gaseous MoCl4(NH2)⁻, triplet, anion of: amidotetrachloromolybdenum by ωB97X-D3(BJ) => shortest Mo-Cl distance (center to ligand) 2.303 Å, longest Mo-Cl distance (center to ligand) 2.400 Å, Mo-N distance 1.885 Å, smallest Cl-Mo-Cl angle 91 degrees, largest Cl-Mo-Cl angle 174 degrees, smallest Cl-Mo-N angle 87 degrees
electron-impact fragmentation of PtCl₃ gas into the cation PtCl₂⁺ and the atomic anion Cl⁻ by CCSD(T)//ωB97X-D3(BJ) (remark: not checked against measurements) => thermochemical threshold energy at 0 K 8.90 eV
one Au atom on a free-standing 1H-MoS₂ monolayer with a top-bottom S vacancy pair at the closest possible separation, where it lands, in a periodic sheet of 79 atoms by HSE06+rVV10 on r²SCAN+rVV10 geometries => highest filled level relative to the vacuum (on the atom's side) -5.51 eV, lowest empty level relative to the vacuum (on the atom's side) -4.40 eV
LaCl3(10-10), reaction La* + TMEDA(g) → La(TMEDA)* (TMEDA = tetramethylethylenediamine) at a top La atom (originally bonded to 8 Cl), 1.96 nm² cell by rev-vdW-DF2//r²SCAN+rVV10 (remark: not checked against measurements; a state may be metastable) => reaction energy of the ligand's uptake -1.08 eV
amorphous Ga-Zn oxide (Ga:Zn = 5:1), Zn atom (neighbours O at 2.02, 2.14, 2.19 and 2.29 Å; H at 1.64 Å; nearest metal Ga at 2.91 Å; 1.64 Å from the defect) at an O vacancy holding one H (charge -1; as H on metal; the missing O was bonded to 2 Ga and 1 Zn; nearest metals Ga at 1.2 Å, Ga at 1.8 Å, Zn at 2.5 Å, Ga at 3.3 Å and Ga at 3.3 Å) by r²SCAN ΔSCF (remark: not checked against measurements; a learned potential made the glass; metals trap two of the electrons, and in HSE06 such forms are almost never as stable as charge +1; without the cell's charged background, about 0.2 eV higher per unit of positive charge) => core-level Zn 2p binding-energy shift (relative to its element's mean in the defect-free film) 0.18 eV
gaseous OsOCl, name: chlorooxoosmium by PBE0-D3(BJ)//ωB97X-D3(BJ) (remark: not checked against measurements) => vertical ionization energy 9.31 eV, vertical electron affinity 1.92 eV, adiabatic electron affinity 2.20 eV, anion vertical detachment energy 2.86 eV
amorphous Al₂O₃ surface bearing 7.2 OH groups per nm², bis(tert-butylimido)bis(dimethylamido)molybdenum adsorbed, 2.22 nm² cell by transition-state theory on rev-vdW-DF2//r²SCAN+rVV10 (remark: not checked against measurements; includes a surface proton's move; one patch of a glass that a learned potential made; the slab has a lower form) => Arrhenius activation energy of molecular desorption (250 °C) 1.25 eV, log10 of the rate constant of molecular desorption in s⁻¹ (150 °C) 9.7, log10 of the rate constant of molecular desorption in s⁻¹ (250 °C) 12.6
CH₂CCH adsorbate on a Ni/Si-terminated NiSi(010) slab (bulk axes b < a < c) by rev-vdW-DF2 => net Bader charge on the adsorbate -1.84 e, work function change on adsorption (one adsorbate per 1.16 nm²) -0.37 eV, highest harmonic wavenumber of the adsorbate 3003 cm-1